Calculated properties

| formula | symmetry | case | functional | remark | result |
|---|---|---|---|---|---|
| GaN in the flat-layer P6_3/mmc-type hexagonal structure (planarity imposed), 50% of cation sites occupied by Sc | - | wz (0001) in-plane lattice, ε∥ = -1%, 1 SQS, Ga24Sc24N48 | GGA-PBEsol | not checked against measurements | relative energy (wurtzite film = 0) 211.9 meV per formula unit |
| α-quartz SiO2 | P3221 | Sn on Si's site next to interstitial F, charge 0, spin 1/2, about C1 symmetry, nucleus: Si with 4 O at 1.60 to 1.62 Å, 3.98 Å from the atom with the most spin | HSE | HSE06, which gave the structure, may spread the hole too far | Voronoi spin population of the atom 0.000 electrons |
| TaSi2 | P6_422 | (10-11) facet, outer planes as cut: Si/Si/Si/Si at depths of 0.0/0.6/0.7/1.3 Å | rev-vdW-DF2 | not checked against measurements | surface energy (at mid-range chemical potentials) 2.2 J/m^2; surface energy (Si-poor limit) 2.3 J/m^2; surface energy (Si-rich limit) 2.1 J/m^2 |
| hydroxylated m-HfO2(-111) (2.3 terminal OH and 2.3 μ-OH per nm²) | - | band of the symmetric C-H stretch of CH2 bonded to C and S (one mode per cell) at the reacting site after the step OH* + EtSH → SEt* + H2O, simulation cell of 1.3 nm² | r²SCAN+rVV10 | not checked against measurements; the product may have lower forms | IR band intensity per simulation cell (electric field along the surface normal) 4.0 km/mol |
| bixbyite In2O3 | - | nearest-neighbor N_O–Si_In pair, charge +3, spin 1/2, on the In site with 6 O at a mean 2.19 Å, about C1 symmetry, nucleus: In with 6 O at 2.12 to 2.31 Å, 3.21 Å from the atom with the most spin | DD-PBE0 on HSE06 geometries | - | e²Qq/h of ¹¹⁵In 174 MHz; Voronoi spin population of the atom 0.008 electrons |
| PhSH adsorbed on hydroxylated monoclinic ZrO2(-111), with 4.5 bridging OH per nm² | - | coverage 0.75 per nm², reacted: split into C6H5S (on Zr) and H (on O), 1 S-H bond opened | RPBE-D3//r²SCAN+rVV10 | not checked against measurements; other products may be lower | reactive adsorption energy relative to the gas-phase molecule (negative = exothermic) -1.39 eV |
| metal-insulator-metal stack (amorphous HfO2, Ti3AlC(001) electrodes) | - | Ti atom (bonded to 1 O at 1.99 Å, 1 C at 2.10 Å and 3 Al at 2.75 to 3.11 Å; in the electrode's outer plane) in a stack | PBEsol ΔSCF on r²SCAN geometries | atoms' shifts narrowly missed their lab check; one small model of the interface; the stack's own moments are left out | Ti 2p3/2 binding energy relative to the Fermi level, calibrated to one measured line 455.10 eV; Ti 2p core-level shift relative to the mean binding energy inside the electrode 0.48 eV; Ti 2p core-level shift in the initial-state approximation, referenced to the mean line inside the electrode 0.68 eV; final-state contribution to the Ti 2p core-level shift relative to the mean line inside the electrode -0.20 eV |
| amorphous hydrogenated silicon carbonitride (a-SiCN:H) containing 39 at.% hydrogen (Si36N22C28H54 model) | - | reaction Si-N + HBr → Si-Br + H-N of one molecule with one Si-N bond, at one 1.77 Å bond picked for a low transition state, with the attacked Si bonded to 1 H, 1 N and 2 C, and the leaving N to 1 H and 2 Si at angles of 114° and 121° to the bond | rev-vdW-DF2 on r²SCAN+rVV10 geometries | not checked against measurements; the glass is a bond-switching model | encounter complex energy relative to the infinitely separated molecule and glass -0.43 eV |
| near-interface oxygen vacancy in a-Al2O3/a-InGaZnO4 | - | a-Al2O3 side, 1.2 Å from interface 1, local coordination 2 Al + 1 Ga | TASK | one site in one model; includes a wider rearrangement of the stack; not converged with the cell's size; a lower structure may be missing; the same calculation in HSE06 missed its lab check | effective correlation energy U_eff at charge state +1 -1.39 eV |
| yttrium-doped wurtzite Al0.75Sc0.25N (8.33% of cation sites) | - | (0001)-oriented film at -1% biaxial strain, single Al32Sc12Y4N48 special quasirandom structure, lowest unconstrained polarization-switching path found for 48 formula units | HSE06 on r²SCAN+rVV10 geometries | not checked against measurements | ferroelectric switching barrier 62.1 meV per formula unit |
| gaseous ZrO2 | - | name: zirconium dioxide | ωB97X-D3(BJ) | - | Hirshfeld charge on Zr 1.04 e; Hirshfeld charge on each O atom -0.52 e |
| Al3Sc | Pm-3m | interstitial O diffusion, at the top of the highest barrier on the 3D diffusion pathway, 3 Al and 2 Sc neighboring O | r²SCAN | rough, from a coarse k-mesh | relaxation volume 8.0 Å3 |
| clean tungsten (110) surface | - | MoO2Cl2 adsorbed on a full inhibitor layer of acetylacetone (enol) (bound by Hacac → C5H7O2* + ½ H2; 2.7 per nm²), less one molecule per cell,, supercell area of 1.48 nm² | rev-vdW-DF2//r²SCAN+rVV10 | not checked against measurements; its electronic state is in doubt | ΔE_ads for the molecularly adsorbed state (negative = stable) -4.95 eV |
| clean Si0.75Ge0.25(001)-2×1 | - | band of the antisymmetric deformation of GeH3 bonded to Si (2 modes per cell) at the reacting site after the step GeH4(g) → GeH3* + H* (at the two atoms of one dimer (bare Si and bare Si)), 2.4 nm² cell | rev-vdW-DF2 | the product may have lower forms | intensity-weighted harmonic frequency ΣI_iω_i/ΣI_i 844 cm⁻¹ |
| antiparallel-stacked SnS2 bilayer (interlayer sliding, AbC AcB → AbC BaC) | - | biaxially strained by -4%, stacking written from the bottom layer up, anion sites capitalized | r²SCAN+rVV10 | not checked against measurements | fixed lattice constant (a = (1 + ε)a_monolayer at the applied strain ε) 3.509 Å; change in the electrostatic potential discontinuity, top-side minus bottom-side vacuum 4.5 mV; switchable 2D polarization (half the absolute change in out-of-plane dipole moment per unit area) 0.020 pC/m; binding energy between the layers 16.27 meV/Å²; barrier to relative in-plane translation of the layers 12.84 meV per unit cell; area-normalized sliding barrier 1.204 meV/Å² |
| dissociative ionization of gas-phase ReOF5 by electron impact to give ReOF4⁺ + F + 2e⁻ | - | - | B2GP-PLYP-D3(BJ)//ωB97X-D3(BJ) | not checked against measurements | minimum energy thermochemically required for the reaction at 0 K 13.20 eV |